Simulation summary

formula; symmetry; system; method; result
RuIr2NiAl4; P4mm, tetragonal; (110)-oriented surface, 6.3 Å film; r2SCAN+rVV10; vacuum work function 5.03 eV
Cs2MoOBr5; I4mm, tetragonal; (100)-oriented surface, 7.5 Å film; DFT (r2SCAN); ionization energy 6.03 eV
Zn4Al3; P63/m, hexagonal; (0001)-oriented surface, 4.6 Å film; hybrid DFT (HSE06); computed energy gap 0.00 eV
Zr3Ti3NiSb2; P31m, trigonal; -; r2SCAN+SOC; density of electronic states g(E) within roughly 0.4 eV on either side of the Fermi level 0.896 states/eV per atom